Calculated properties

[r2SCAN+SOC] Au1 Ba2 Ca1 (R3m, #160), Rb on the Ba site (RbBa) (12-fold site), 25% Rb doping: electronic density of states near the Fermi level (within about 0.4 eV) = 0.913 states/eV per atom
[hybrid DFT (HSE06)] Ag7 Al1 (Fm3̄m, #225), Tl on the Al site (TlAl), 1-in-4 replacement (remark: doubtful): electronic density of states near the Fermi level (within about 0.4 eV) = 0.206 states/eV per atom